Computed values

- Sr$_{2}$CaRuO$_{6}$ (P2$_{1}$/c): DFT-LDA density of states within about 0.4 eV of the Fermi energy 0.489 states/eV per atom, spin polarisation of the electronic states near the Fermi level 35.15 %, maximum site-projected spin moment 0.966 Bohr magnetons
- VRuIr$_{6}$ (P4/mmm), neutral antisite vanadium on the Ru sublattice, 32-atom supercell: r2SCAN meta-GGA density of states within about 0.4 eV of the Fermi energy 0.842 states/eV per atom